Calculated properties

formula  symmetry  method  Mn a-axis RMS displacement at 298 K [Å]  √⟨u_b²⟩ of Mn at 298 K [Å]  u_rms of Mn along c at 298 K [Å]  O a-axis RMS displacement at 298 K [Å]  √⟨u_b²⟩ of O at 298 K [Å]  u_rms of O along c at 298 K [Å]
MnCo₃MgO₈  C2, monoclinic  r2SCAN+U  0.052  0.051  0.066  0.065  0.064  0.073